First-principles data

| crystal | symmetry | system | method | remark | result |
|---|---|---|---|---|---|
| Ba6SiGeO10 | I-42m, #121 | +0.5% (110) biaxial strain | DFT (r2SCAN) | - | strain energy per atom 0.245 meV per atom; mean in-plane stress σ_∥ (positive = tensile) 0.691 GPa |
| VWN2 | Imm2, #44 | +1% (010) biaxial strain | PET-OMAD-S (machine-learned potential) | - | strain energy per atom 3.721 meV per atom; mean in-plane stress σ_∥ (positive = tensile) 6.200 GPa |
| Pd2GeSi | P21/m, #11 | strained +4.5% in shear between [001] and [100] | MACE-MPA-0 (machine-learned potential) | - | strain energy per atom 7.646 meV per atom; shear component of the stress tensor 3.488 GPa |
| 3R-tungsten disulfide | - | -2% (10-10) biaxial strain | PBE+D3(BJ) | - | strain energy per atom 7.504 meV per atom; mean in-plane stress σ_∥ (positive = tensile) -3.640 GPa |
| SiCO4 | P2, #3 | +1.5% (001) biaxial strain | DFT (PBEsol) | - | strain energy per atom 2.693 meV per atom; mean in-plane stress σ_∥ (positive = tensile) 2.929 GPa |
| In3AlN4 | C2/m, #12 | uniaxially strained by +1% along [001] | PET-OMAD-S (machine-learned potential) | - | strain energy per atom 0.677 meV per atom; uniaxial stress (tension positive) 1.825 GPa |
| sodium lanthanum titanate | I-42m, #121 | -2.4% (001) biaxial strain | DFT (PBEsol) | - | strain energy per atom 14.21 meV per atom; mean in-plane stress σ_∥ (positive = tensile) -8.251 GPa |
| GST124 | R-3m, #166 | +1% (10-10) biaxial strain | PET-OMAD-S (machine-learned potential) | - | strain energy per atom 0.753 meV per atom; mean in-plane stress σ_∥ (positive = tensile) 0.445 GPa |
| TaSi2C3 | P3m1, #156 | -0.5% (11-20) biaxial strain | MACE-MPA-0 (machine-learned potential) | - | strain energy per atom 0.659 meV per atom; mean in-plane stress σ_∥ (positive = tensile) -1.766 GPa |
| Nb4AlC3 MAX phase | - | uniaxially strained by +0.75% along [1-100] | PET-OMat-S (machine-learned potential) | - | strain energy per atom 0.751 meV per atom; uniaxial stress (tension positive) 2.430 GPa |
| Sr2ZrTiO6 | I4/m | -1.5% biaxial strain in the (110) plane | DFT (PBEsol) | - | strain energy per atom 7.427 meV per atom; mean in-plane stress σ_∥ (positive = tensile) -6.082 GPa |
| Sn3Si5 | R3m | +2.4% biaxial strain in the (0001) plane | GFN1-xTB (tight binding) | - | strain energy per atom 9.551 meV per atom; mean in-plane stress σ_∥ (positive = tensile) 2.460 GPa |
| α-bismuth(III) oxide | - | -1.5% (010) biaxial strain | CHGNet 0.3.0+D3(BJ) (machine-learned potential) | doubtful: it relaxed to a cell whose proportions differ from the given one's by over 8% | strain energy per atom 2.677 meV per atom; mean in-plane stress σ_∥ (positive = tensile) -1.762 GPa |
| HfTi3O8 | Immm | +1.5% uniaxial strain along [010], other dimensions held | PET-OMAD-S (machine-learned potential) | - | strain energy per atom 3.154 meV per atom; uniaxial stress (tension positive) 6.145 GPa |
| ScInAlN3 | P3m1, #156 | under biaxial strain of -2.25% in the (10-10) plane, other dimensions fixed | DFT (LDA) | doubtful | strain energy per atom 19.73 meV per atom |
| orthorhombic BTO | - | -2.4% (100) biaxial strain | SevenNet-l3i5 (machine-learned potential) | - | strain energy per atom 6.228 meV per atom; mean in-plane stress σ_∥ (positive = tensile) -3.366 GPa |
| copper gallium sulfide | P3m1, #156 | +2% (10-10) biaxial strain | DFT (PBE) | - | strain energy per atom 5.726 meV per atom; mean in-plane stress σ_∥ (positive = tensile) 2.305 GPa |
| D023 ZrAl3 | I4/mmm | +2% biaxial strain in the (001) plane, other dimensions held | SevenNet-l3i5 (machine-learned potential) | - | strain energy per atom 9.681 meV per atom; mean in-plane stress σ_∥ (positive = tensile) 4.222 GPa |
| HZO | Pc, #7 | -1.5% (001) biaxial strain | PET-OMat-S+D3(BJ) (machine-learned potential) | - | strain energy per atom 6.414 meV per atom; mean in-plane stress σ_∥ (positive = tensile) -5.854 GPa |
| Ta3NbO10 | Amm2, #38 | -1.6% (001) biaxial strain | SevenNet-l3i5 (machine-learned potential) | - | strain energy per atom 4.648 meV per atom; mean in-plane stress σ_∥ (positive = tensile) -2.600 GPa |
| NaAgSe | P4/nmm | +1.5% biaxial strain in the (001) plane, other dimensions held | DFT (r2SCAN) | - | strain energy per atom 2.551 meV per atom; mean in-plane stress σ_∥ (positive = tensile) 1.154 GPa |
| gallium(II) sulfide | - | nanosheet, +1.6% in-plane uniaxial strain perpendicular to the shortest lattice vector, other dimensions fixed | DFT (PBE) | - | strain energy per atom 1.559 meV per atom; in-plane uniaxial stress (+ tensile, − compressive) 1.267 N/m |
| In2GaAl2P5 | R3m, #160 | uniaxially strained by +3.6% along [1-100] | DFT (PBEsol) | - | strain energy per atom 9.492 meV per atom; uniaxial stress (tension positive) 3.825 GPa |
| Cd5ZnSSe5 | Pm | +3.6% uniaxial strain along [010] | DFT (PBE) | - | strain energy per atom 4.588 meV per atom; uniaxial stress (tension positive) 1.527 GPa |
| titanium dioxide-II | - | uniaxially strained by +1.6% along [001] | DFT (PBE) | - | strain energy per atom 2.028 meV per atom; uniaxial stress (tension positive) 4.073 GPa |
| HfZrSi2 | Pmc21, #26 | -0.8% (010) biaxial strain | SevenNet-l3i5 (machine-learned potential) | - | strain energy per atom 1.875 meV per atom; mean in-plane stress σ_∥ (positive = tensile) -2.164 GPa |
| Tl2InGaSe4 | I-42m, #121 | +4.5% strain along [001], no Poisson relaxation | SevenNet-0 (machine-learned potential) | - | strain energy per atom 11.00 meV per atom; uniaxial stress (tension positive) 2.681 GPa |
| boron nitride | - | nanosheet, uniaxially strained by -1.2% along a shortest lattice vector | non-SCC DFTB+LJ (tight binding) | - | strain energy per atom 3.524 meV per atom; in-plane uniaxial stress (+ tensile, − compressive) -3.455 N/m |
| WMoS2Se2 | Pm, #6 | +3% (001) biaxial strain | PET-OMat-S+D3(BJ) (machine-learned potential) | - | strain energy per atom 23.84 meV per atom; mean in-plane stress σ_∥ (positive = tensile) 6.641 GPa |
| Ga6Al2NP7 | Pm, #6 | -1.6% (100) biaxial strain | GFN1-xTB (tight binding) | - | strain energy per atom 4.884 meV per atom; mean in-plane stress σ_∥ (positive = tensile) -2.372 GPa |
| MoSSe | - | nanosheet, uniaxially strained in-plane by -0.75%, normal to a shortest lattice vector | Stillinger-Weber (force field) | - | strain energy per atom 0.517 meV per atom; in-plane uniaxial stress (+ tensile, − compressive) -0.729 N/m |
| Fe4Co5Pt | Cmmm, #65 | uniaxially strained by -1% along [001] | PET-OMat-S (machine-learned potential) | - | strain energy per atom 0.421 meV per atom; uniaxial stress (tension positive) -1.109 GPa |